DFT results

AgFeO₂ (001) (space group C2/c, No. 15), 5.0 Å thick | r2SCAN meta-GGA | average DOS within approximately ±0.2 eV of the Fermi level 0.457 states/eV per atom | spin polarisation near the Fermi level -72.18 % | largest atomic spin magnetic moment 2.785 μB
VW2Si6 (space group C222), (001) surface, 19.3 Å film | optB88-vdW | average DOS within approximately ±0.2 eV of the Fermi level 0.406 states/eV per atom
Hf₂In₅ (100) (space group P4/mbm, No. 127), 15.3 Å thick | optB86b-vdW | average DOS within approximately ±0.2 eV of the Fermi level 0.760 states/eV per atom
RhAg₂Zn₅ (100) (space group I4/mmm, No. 139), 3.9 Å thick | DFT-LDA (remark: doubtful) | average DOS within approximately ±0.2 eV of the Fermi level 0.296 states/eV per atom